Calculated properties

r²SCAN+rVV10 gives Pb2HgO2Br2 (C2/m) an electron effective mass along b of 0.45 mₑ, an effective electron mass at 13° to the a* axis of 0.47 mₑ and a me* (13° from [001]) of 0.78 mₑ.

r²SCAN+U+rVV10 predicts that Rb2MnGeCl6 (Fm-3m) has a conduction-band effective mass of 0.50 mₑ.

r²SCAN+rVV10 gives Sc3Sb2Te (Immm) an absorptive part of the interband relative permittivity at 3 eV of 13 and an absorptive part of the interband relative permittivity at 5 eV of 7.4.

r2SCAN gives NaHg6Tl (P4/mmm) a reflectance dip wavelength of 650 nm and a reflectivity at the dip of 46 %.

r2SCAN gives Sc6PdZn5 (Cmmm) a L* value of 73, a redness (a*) of 1, a color parameter b* of 3 and a CIELAB chroma C* of 3.

r2SCAN predicts that Nb3IrPt2 (P4/mmm) has an absorptive part of the interband relative permittivity at 0.5 eV of 54, an absorptive part of the interband relative permittivity at 0.75 eV of 40, an absorptive part of the interband relative permittivity at 1 eV of 32, an absorptive part of the interband relative permittivity at 1.25 eV of 32, an absorptive part of the interband relative permittivity at 1.5 eV of 34 and an absorptive part of the interband relative permittivity at 2 eV of 31.

r2SCAN gives BaRh2InGa (P4/nmm) an unscreened free-electron (Drude) plasma energy of 3.07 eV, a lowest principal unscreened plasma frequency of 2.20 eV, a lowest bulk plasmon energy of 11.12 eV, a quasi-static Q_LSPR (−ε1/ε2) at 633 nm of 0.28, a solar absorptance of an opaque sample of 40 % and a T_lum (film thickness 10 nm) of 28 %.

r2SCAN gives VMn4Co10Ge5 (R-3m) a resistivity–mean free path product along the worst axis of 57.3 ×10⁻¹⁶ Ω m² and a spin polarisation of the current of 100 %.

r²SCAN+rVV10 predicts that Ca4Pd3Bi8 (P-4m2) has a Fermi-level density of states of 0.53 per eV per atom.

r2SCAN predicts that CeCr4S8 (R-3m) has a Cr–S nearest-neighbor distance of 2.39 angstrom and a Ce–S nearest-neighbor distance of 2.72 angstrom.

r²SCAN+rVV10 predicts that Pt2GeO6 (C2/m) has an EFG Vzz (Ge) of 7.80 ×10²¹ V/m², a ηQ(Ge) of 0.50, a magnitude of e²qQ/h at the Ge site of 37.0 MHz and a highest nuclear quadrupole resonance frequency of germanium of 6.04 MHz.

r2SCAN gives Sc4Rh2InGa (R-3m) a reflectance (λ = 450 nm) of 42 %, a reflectance (λ = 550 nm) of 28 %, a reflectance (λ = 633 nm) of 30 % and a reflectance (λ = 650 nm) of 33 %.

r2SCAN predicts that Cu4Zn3Al2 (P-3m1) has an average Bader volume of Cu of 14.9 Å^3, an average Bader volume of Zn of 12.9 Å^3 and an average Bader volume of Al of 8.3 Å^3.

r2SCAN gives MnZr4S8 (F-43m) an elastic constant C11 of 84.0 GPa, an elastic constant C12 of 47.9 GPa and an elastic constant C44 of 26.7 GPa.

r²SCAN+U predicts that CrSnMoO6 (P4_2nm) has a calculated minimum direct band gap of 1.47 eV and a calculated band gap in the presence of spin-orbit coupling of 1.44 eV.

r2SCAN gives Ag2PbGeF8 (P2/m) an E_above_hull of 51 meV/atom, a cohesive energy per atom of 3.75 eV atom⁻¹, a crystallographic density Dx of 6.10 g cm⁻³ and a heat of formation with spin-orbit effects included of -2.095 eV atom⁻¹.